DFT results

We ran DFT-LDA on MoSi2 [Fm-3m] and found that its density of states within about 0.2 eV of the Fermi energy is 0.718 states/eV per atom, its average Fermi velocity is 4.615 10⁵ m/s and its total energy with respect to the P6222 structure is 841.1 meV atom⁻¹. When monoclinic PdPtNi2 [C2/m] (biaxially strained by -3% in the (001) plane) is calculated with WC, the density of states within about 0.2 eV of the Fermi energy is 1.440 states/eV per atom, the average Fermi velocity is 2.644 10⁵ m/s, the DOS spin polarization near E_F is -66.19 % and the maximum atom-resolved spin moment is 0.764 Bohr magnetons. When hexagonal ReZnN2 [P6_3/mmc] is calculated with r2SCAN meta-GGA, the density of states within about 0.2 eV of the Fermi energy is 0.259 states/eV per atom. When tetragonal HgMn2Si [P4/mmm] is calculated with r2SCAN meta-GGA, the density of states within about 0.2 eV of the Fermi energy is 0.505 states/eV per atom, the average Fermi velocity is 4.280 10⁵ m/s, the DOS spin polarization near E_F is -12.57 % and the maximum atom-resolved spin moment is 3.002 Bohr magnetons. When tetragonal Zr3Hf2N5 [I4/mmm] is calculated with DFT (PBE) (remark: doubtful), the density of states within about 0.2 eV of the Fermi energy is 0.322 states/eV per atom. We ran DFT (PBE) on ZrTi3Si3Ge [Pm] (-0.8% biaxial strain in the (001) plane) and found that its density of states within about 0.2 eV of the Fermi energy is 0.310 states/eV per atom, its energy relative to the unstrained structure is 1.660 meV atom⁻¹ and its mean in-plane normal stress in the tension-positive convention is -2.050 GPa. We ran DFT (PBE) on InS [Fm-3m] (at 1 GPa) and found that its density of states within about 0.2 eV of the Fermi energy is 0.502 states/eV per atom. When rhombohedral NbZr3C4 [R-3m] is calculated with DFT (PBEsol), the density of states within about 0.2 eV of the Fermi energy is 0.269 states/eV per atom.